Calculated properties

* P-62m Pd2Si(10-10) on Fd-3m C(110), fit 3: r2SCAN+rVV10 minimum interfacial distance 1.94 Å
* orthorhombic ZnGeN₂(100)/wurtz-stannite Cu₂HgSiS₄(110): r2SCAN+rVV10 work of interfacial separation 1.01 J/m², minimum interfacial distance 1.98 Å, interface dipole potential -0.133 eV
* Co8N in Fm-3m: r2SCAN meta-GGA theoretical density 8.75 g/cm³, formation energy with respect to competing phases 86 meV per atom, E_coh 4.65 eV per atom, D(EF) 0.77 per eV per atom
* fcc Au(100)/cubic Li₃Sb(100): r2SCAN+rVV10 (remark: this method failed a lab check: work of separation) work of interfacial separation 1.85 J/m²